Pb2CdS2Se (Immm) / DFT-HSE06 / volumetric mass density: 7.332 g/cc / mean distance to the closest neighbouring atom: 2.867 Å
Ga7P2Bi2Sb3 (R3m) / DFT-r2SCAN / volumetric mass density: 5.821 g/cc / mean distance to the closest neighbouring atom: 2.544 Å / length of lattice vector a: 4.248 Å / unit-cell parameter c: 73.00 Å / average distance from the Bi site to its 4 nearest neighbors: 2.683 Å
Gd3Si7 (Cmmm) / DFT-PBEsol / volumetric mass density: 5.988 g/cc / mean distance to the closest neighbouring atom: 2.691 Å / length of lattice vector a: 3.820 Å / b-axis lattice constant: 24.95 Å / unit-cell parameter c: 3.889 Å / average distance from the Si site to its 12 nearest neighbors: 3.041 Å
Co7Sn (Fm-3m), uniaxially strained by +0.8% along [110] / DFT-PBEsol / volumetric mass density: 9.609 g/cc / mean distance to the closest neighbouring atom: 2.527 Å / shortest Co–neighbor distance in the first coordination shell: 2.527 Å / distance from Co to its farthest first-shell neighbor: 2.550 Å / avg. transverse strain ε_T: -0.256 %